Simulation summary

Formula; Method; Remark; Constant-volume specific heat (harmonic approximation, 100 K) [J/(g K)]; Constant-volume specific heat (harmonic approximation, 150 K) [J/(g K)]; Constant-volume specific heat (harmonic approximation, 200 K) [J/(g K)]; Constant-volume specific heat (harmonic approximation, 250 K) [J/(g K)]; Constant-volume specific heat (harmonic approximation, 300 K) [J/(g K)]; Constant-volume specific heat (harmonic approximation, 400 K) [J/(g K)]
amorphous Sn80Zn20 oxide; r2SCAN+rVV10; a learned potential made the glass; 0.164; 0.244; 0.307; 0.353; 0.388; 0.432